DFT results

Within r²SCAN with HSE06 band edges, C<sub>P</sub> in tetragonal SrZnPF (No. 129) (remark: further charges may be stable) is found to have an unpaired electron count at charge 0 of 1 and an unpaired electron count at charge -1 of 0.00.

Within r²SCAN with HSE06 band edges, Ag<sub>Zn</sub> in monoclinic Ag<sub>2</sub>ZnIn<sub>2</sub>S<sub>5</sub> (No. 8) is found to have an unpaired electron count at charge 0 of 1 and an unpaired electron count at charge -1 of 0.00.

Co on Hf's site in RbLiHfS3 (Cmcm) was studied in r²SCAN with HSE06 band edges, where its unpaired electron count at charge +1 equals 2, its unpaired electron count at charge 0 equals 3, its unpaired electron count at charge -1 equals 2, its unpaired electron count at charge -2 equals 3 and its unpaired electron count at charge -3 equals 2.

Within r²SCAN with HSE06 band edges, V<sub>O</sub> in trigonal Ag<sub>2</sub>InGaO<sub>4</sub> (No. 164) (Wyckoff position 2d (1/3, 2/3, 0.42)) (remark: further charges may be stable) is found to have an unpaired electron count at charge +1 of 1 and an unpaired electron count at charge 0 of 0.00.